Computed values

gaseous bis(trimethylsilyl)tellurium (Te(SiMe3)2), Te atom (bonded to 2 Si), isolated gas-phase molecule; PBEsol ΔSCF on r2SCAN+rVV10 geometries (remark: its lab check passed, but lacked some of these elements; its calibration, in a metal, may not carry over); core-level Te 3d5/2 binding energy (from the vacuum level, calibrated to one measured line): 578.29 eV
single gas-phase pair of neutral O and Ta atoms, lowest state found, impact parameter b = 0, vs. E<sub>cm</sub>; scalar-relativistic ωB97M-V (remark: not checked against measurements); distance of closest approach (at 300 eV): 0.674 Å; distance of closest approach (at 1000 eV): 0.4754 Å; distance of closest approach (at 3000 eV): 0.3234 Å
nickel monoaluminide (space group Pm-3m, cubic), Ni self-interstitial (Ni<sub>i</sub>); PBEsol (remark: not checked against measurements); effective formation energy (stoichiometric crystal at 300 °C): 3.88 eV
amorphous oxide with a metal composition of In:Ga:Zn = 2:2:1, O atom (bonded to 2 In, 1 Ga and 1 Zn at 1.91 to 2.17 Å), melt-quench model no. 7, without defects; LAK on r2SCAN geometries (remark: such values missed their lab check; a learned potential made the glass); quadrupole coupling C_Q of ¹⁷O: 1.11 MHz
wurtzite AlN doped with 16.7% La on the cation sites, film orientation (0001), +1% biaxial strain, Al<sub>40</sub>La<sub>8</sub>N<sub>48</sub> simulation cell, one quasi-random structure; r2SCAN+rVV10; density: 4.129 g/cm³; effective polar phonon frequency (perpendicular to c): 511 cm-1; effective polar phonon frequency (along c): 472 cm-1
the gas-phase dissociation nBu → CH3CH2CH2CH + H, parent molecule: butyl radical; PBE0-D3(BJ)//ωB97X-D3(BJ) (remark: not checked against measurements; a ground state's spin is unsure); bond dissociation energy at 0 K: 4.48 eV
Ru<sub>37</sub>Ta<sub>37</sub>N<sub>26</sub> in the amorphous state, nonmagnetic calculation; r²SCAN (remark: not checked against measurements; a learned potential made the glass; rough, from one cell); bulk modulus: 230 GPa
bixbyite indium oxide, Zr–O complex (Zr<sub>In</sub>–O<sub>i</sub>), charge +1, C1 symmetry, local vibrational mode: the 2nd highest of 2, an asymmetric Zr-O-In stretch; PBEsol at r2SCAN's lattice (remark: its lab check passed, but had no case like this; may lie within the host's longitudinal optical band); harmonic wavenumber: 643 cm-1
amorphous indium-gallium oxide (1:5 In:Ga), Ga atom (bonded to 5 O; 3.95 Å from the defect) at interstitial H (charge -1; as a hydroxyl; nearest metals Ga at 2.6 Å, Ga at 2.6 Å, Ga at 2.7 Å, Ga at 2.8 Å and Ga at 2.8 Å); LAK on r2SCAN geometries (remark: such values missed their lab check; a learned potential made the glass; metals trap two of the electrons, and in HSE06 such forms are almost never as stable as charge +1; includes a lasting rearrangement of the glass); quadrupole coupling C_Q of ⁷¹Ga: -23.0 MHz
*CH<sub>2</sub>CH<sub>2</sub>I → *CH<sub>2</sub>ICH + *H over Ru(0001); harmonic transition-state theory on rev-vdW-DF2 (remark: this method missed its lab check on barriers; only an estimate, as no saddle converged; a reactant or product has no intact minimum); log10 of the backward rate constant in s⁻¹ (300 °C, per site at unit coverages): 9.5
zinc blende gallium arsenide (space group F-43m, cubic), Cu in an interstitial position (Cu<sub>i</sub>), minimum-energy configuration at every charge state; DD-r2SCAN; isotropic principal value of the elastic dipole (positive if it expands the crystal) (charge +1, Fermi level at the valence band top): 4.5 eV
surface reaction Si<sub>2</sub>H<sub>6</sub>_ads → SiH<sub>3</sub>SiH<sub>2</sub>_ads + H_ads on Mo(110) with 10.7 × 10¹⁴ cm⁻² of preadsorbed F, surface cell area 1.12 nm²; r2SCAN+rVV10//rev-vdW-DF2 (remark: the same calculation in rev-vdW-DF2 missed its lab check on clean surfaces' barriers; the layer has a lower arrangement that the search missed; any barrier to entering the layer is left out); energy of the transition state relative to the gas-phase reactant: -0.68 eV
perovskite-phase SmAlO<sub>3</sub>, space group Pnma, zero stress, pseudocubic axes with a ≤ b ≤ c; LDA (remark: not checked against measurements); mean bond angle at the anions that join octahedra: 158.5 degrees; largest deviation of a cell angle from 90°: 0.1 degrees
gaseous (tert-butylimido)tris(dimethylamido)tantalum (Ta(NtBu)(NMe2)3), C atom (bonded to 3 H and C; one of 3 alike), isolated gas-phase molecule; PBEsol ΔSCF on r2SCAN+rVV10 geometries (remark: its lab check passed, but lacked some of these elements); core-level C 1s binding energy (from the vacuum level, calibrated to one measured line): 289.81 eV; core-level C 1s binding-energy shift (relative to C bonded to 4 H in gaseous CH4): -1.03 eV
polar orthorhombic (Pca21) Hf0.5Zr0.5O2 with Sc on 6.25% of the cation sites and compensating vacancies on 1.56% of the O sites, (111) film at +2% biaxial strain, one quasi-random Hf15Zr15Sc2O63 cell, uniform polarization reversal with oxygen crossing the cation planes, through Pbcm; PBEsol (remark: not checked against measurements); switching barrier: 159.4 meV per formula unit; energy of the reversed state relative to the start, with the dopants left in place: -3.8 meV per formula unit; spontaneous polarization (half the charge switched along c): 69.7 μC/cm²
amorphous oxide with a metal composition of In:Ga:Zn = 3:1:1, In atom (bonded to 6 O; 3.16 Å from the defect) at an O vacancy holding one H (charge +1; as H on metal; the missing O was bonded to 2 In and 1 Ga; nearest metals Ga at 1.6 Å, In at 2.2 Å, In at 2.6 Å, In at 3.2 Å and In at 3.6 Å); HSE06 on r2SCAN geometries (remark: such values missed their lab check, which had only other elements; a learned potential made the glass); quadrupole coupling C_Q of ¹¹⁵In: 160 MHz
ordered Hf<sub>0.5</sub>Zr<sub>0.5</sub>O<sub>2</sub> (space group Pc, monoclinic), Pt atom occupying a Hf lattice site (Pt<sub>Hf</sub>), total magnetic moment 1 μB for q = -1 and 0 μB for q = -2, metastable configuration at q = -1; HSE06 + one-dimensional multiphonon theory (remark: the host also self-traps holes; from an extrapolated curve; other routes probably dominate; near or past the s-wave limit, so it only shows fast capture; depends on where the coupling is taken; such values missed their lab check badly, and real capture can be far faster); direct multiphonon capture cross-section at 300 K (hole capture at charge -2): 3.8e-16 cm²; direct multiphonon capture cross-section at 150 K (hole capture at charge -2): 2.2e-16 cm²; direct multiphonon capture cross-section at 450 K (hole capture at charge -2): 8.2e-16 cm²; direct multiphonon capture coefficient at 300 K (hole capture at charge -2): 2.8e-09 cm³/s; activation energy of the capture cross-section near 300 K (hole capture at charge -2): 0.04 eV
HfO<sub>2</sub> (Pca2₁) doped with Ti at 6.25% of the cation sublattice, (001) film, in-plane biaxial strain -3%, a single quasi-random Hf<sub>30</sub>Ti<sub>2</sub>O<sub>64</sub> configuration, best (lowest) unconstrained path found for reversing P in 32 f.u.; LDA (remark: not checked against measurements; the path passes a structure below both polar states); switching barrier: 28.4 meV per formula unit
clean TiN(100), C atom (bonded to 3 H and C) of intact adsorbed MeCHO, coverage = 0.86/nm2; PBEsol ΔSCF on r2SCAN+rVV10 geometries (remark: not checked against measurements; the hole is probably overscreened in this small cell); core-level C 1s binding-energy shift (relative to C bonded to 3 H and C in gaseous MeCHO, after adding the adsorbate-free surface's work function): -3.69 eV
gas-phase reaction SbMe2(OMe) → SbMe2 + OMe; r2SCAN-D4//PBE0-D3(BJ) (remark: not checked against measurements); bond dissociation enthalpy at 298 K: 269.5 kJ/mol
BF<sub>3</sub> on 1 ML CH<sub>3</sub>-capped Si(111) (one CH<sub>3</sub> atop each top Si), intact molecule, surface coverage 0.87 nm^-2; rev-vdW-DF2//r2SCAN+rVV10 (remark: not checked against measurements; at best metastable, as a reacted form is lower in r2SCAN+rVV10); adsorption energy (negative if bound): -0.16 eV
amorphous SiO<sub>2</sub> with a surface OH density of 4.1 nm⁻², band of the antisymmetric deformation of CH3 bonded to C (mixed with the scissor of CH2 bonded to C and N; antisymmetric deformation of CH3 bonded to N; 7 modes per cell) at the reacting site before the step O-H* + O-Hf(NEtMe)3* → (O)2Hf(NEtMe)2* + HNEtMe (earlier: Hf(NEtMe)4 binds at O-H and loses NEtMe as HNEtMe), cell area 1.5 nm²; PBEsol (remark: such values missed their lab check in r2SCAN+rVV10; one small patch, and a learned potential made the glass); harmonic wavenumber (intensity-weighted mean): 1413 cm-1
CH<sub>3</sub>N(CH)CH<sub>2</sub>(ads) on Ni(111); RPBE//rev-vdW-DF2 (remark: the same calculation in rev-vdW-DF2 missed its lab check); formation energy (against CH4(g), NH3(g) and H2(g)): 4.68 eV
a-HfO<sub>2</sub> (6.7 OH/nm²), reaction O-H* + HfCp2Me2 → O-Hf(C5H5)2Me* + CH4 (HfCp2Me2 = bis(cyclopentadienyl)dimethylhafnium) at a full inhibitor layer of bis(dimethylamino)dimethylsilane (bound by SiMe2(NMe2)2 + H* → SiC4H12N* + C2H7N; 1.7 per nm²), 1.19 nm² supercell; r2SCAN+rVV10 (remark: not checked against measurements; one patch of a glass that a learned potential made); transition-state energy (relative to the separated reactants): 1.46 eV; activation barrier (from the adsorbed state): 2.08 eV; shift of the transition-state energy by the inhibitor (inhibited less uninhibited surface, each at its best site): 1.90 eV; reaction energy (from the separated reactants to the adsorbed products): -0.50 eV; reaction energy (from the separated reactants to the separated products): -0.61 eV
single gas-phase pair of neutral Li and Ga atoms, lowest electronic state found, relative to the separated-atom limit; scalar-relativistic ωB97M-V (remark: not checked against measurements); interaction energy (2.2 Å apart): -0.429 eV
isolated slab with 3 metal-atom layers built from bulk ferroelectric Pca21 ZrO<sub>2</sub> in the (001) orientation, c-axis polarization, per 27 Å² cell: 1 extra OH⁻ on the positive side, 1 extra H⁺ on the negative side; one-shot HSE06 on r2SCAN+rVV10 orbitals and geometries (remark: not checked against measurements); surface energy (mean of both faces, relative to the crystal and free H2O at 0 K): 1.2 J/m²; energy relative to the bulk monoclinic (P21/c) phase and free H2O at 0 K: 706.2 meV per cation; energy of the crystal that it was cut from relative to the bulk monoclinic (P21/c) phase: 62.4 meV per cation
boron nitride (space group F-43m, cubic), Ni atom occupying a B lattice site (Ni<sub>B</sub>); r2SCAN with HSE06 band edges (remark: this method missed its lab check on levels); zero phonon line (hole capture at charge -1): 3.15 eV; relaxation energy (hole capture at charge -1): 0.47 eV; mean phonon energy (hole capture at charge -1): 118 meV; lower bound on the Huang Rhys factor (hole capture at charge -1): 4.0; classical barrier to nonradiative capture (hole capture at charge -1): 3.85 eV; emission width at 300 K (hole capture at charge -1): 0.56 eV
[Cu(C<sub>5</sub>H<sub>7</sub>NO<sub>4</sub>)(H<sub>2</sub>O)]⁻ in aqueous solution, distorted T-shaped, singlet, ligand bound by 1 amine N and 1 carboxyl O; ligand, in any protonation state: L-glutamate; B3LYP-D4/C-PCM with no outer waters; O-H bond length of the most positive H: 0.971 Å; zero-point energy: 404.3 kJ/mol; coordination number of Cu: 3
4H-silicon carbide (space group P6<sub>3</sub>mc, hexagonal), N–F complex (N<sub>C</sub>–F<sub>i</sub>), 4H polytype, charge 0, on the C site with 4 Si at 1.89 Å, atom: F with 3 Si at 1.80 to 1.98 Å, 1 N at 2.21 Å and 4 C at 2.26 to 2.29 Å, part of the defect; HSE06 ΔSCF on r2SCAN geometries (remark: such values missed their lab check, which had only other elements); core-level F 1s binding-energy shift (relative to F on C's site at charge +1): -1.75 eV
gaseous TaCl2(NH2)⁻, doublet, anion of: amidodichlorotantalum; B2GP-PLYP-D3(BJ)//ωB97X-D3(BJ) (remark: a ground state's spin is unsure); electronic energy of the quartet relative to the doublet: 0.21 eV
*CH<sub>3</sub>C(N)NC(CH<sub>2</sub>)O → *CH<sub>3</sub>C(N)NC(CH)O + *H over Cu(111); optB88-vdW//rev-vdW-DF2 (remark: not checked against measurements); reaction energy (each species adsorbed separately): 0.89 eV
an extra In atom in fluorosilicate glass (SiOF) with 7% F, charge +2, Fermi level at mid-gap, mean over cells' lowest sites; PBEsol on r2SCAN geometries (remark: not checked against measurements; the glass is a bond-switching model); solution energy (against bulk In): 3.95 eV; solution energy (against a free In atom): 1.23 eV